DFT results

We ran HISS on ZrNbRu2 (Fm-3m) and found that its DOS near EF (about ±0.2 eV) is 0.314 states/eV per atom and its mean Fermi velocity ⟨vF⟩ is 6.050 10⁵ m/s.
We ran DFT-r2SCAN on Ga4InSb5 (R3m, no. 160) and found that its ρ is 5.532 g/cm^3, its average nearest-neighbor distance is 2.669 angstrom, its unit-cell parameter a is 4.398 angstrom, its lattice parameter c is 53.90 angstrom and its average of the 4 shortest interatomic distances from the Sb site is 2.695 angstrom.
When Al2Pt2VTa (P-4m2, no. 115) is calculated with DFT-PBEsol, the E_form is -0.55 eV/atom.
We ran DFT-HSE06 on Mg2CdRbCsO4 (Cm, no. 8) and found that its theoretical energy band gap is 3.04 eV.
We ran DFT (LDA) on gamma′-tetrairon mononitride (Pm-3m, no. 221) and found that its DOS near EF (about ±0.4 eV) is 0.937 states/eV per atom, its spin polarization near EF is -57.33 % and its maximum site-projected spin moment is 3.012 Bohr magnetons. Experiment gives Fe4N (Pm-3m) an ordered moment of 2 μB (for Fe, face-centre site next to N, approximate).
We ran SevenNet-l3i5 (machine-learned potential) on AgHg2AlSe4 (I-42m) (remark: without LO-TO splitting) and found that its top zone-centre optical mode is 321 cm^-1.
When Rh6LuY2Ca3 (Cmmm, no. 65) is calculated with DFT-r2SCAN, the mean interatomic distance between lutetium and its 8 nearest neighbouring atoms is 2.865 angstrom.
We ran optB86b-vdW on SnAlV2Ta2 (C2/m, no. 12) and found that its DOS near EF (about ±0.4 eV) is 0.836 states/eV per atom.
When Ba2Au (P-3m1) is calculated with PET-OMAD-S (machine-learned potential), the lowest zone-center optical phonon frequency (negative if imaginary) is 64.50 cm^-1.
When Ir2ZrSc (Cmmm, no. 65) is calculated with r2SCAN+SOC, the DOS near EF (about ±0.2 eV) is 0.479 states/eV per atom and the mean Fermi velocity ⟨vF⟩ is 5.317 10⁵ m/s.
We ran PET-MAD-S 1.6 (machine-learned potential) on TiNb3C2N2 (I4/mmm) and found that its mean atomic volume is 10.8 Å³/atom.
When SiGeC2 (Ama2, no. 40) is calculated with optPBE-vdW, the mean atomic volume is 14.5 Å³/atom.